| compound | space group | case | theory | electron affinity [eV] |
|---|---|---|---|---|
| Na2ReI4Br2 | - | two-dimensional (2D) nanosheet | HSE06 | 4.63 |
| SnMgO2 | Aem2 | sheet, 2 layers | rVV10 | 3.74 |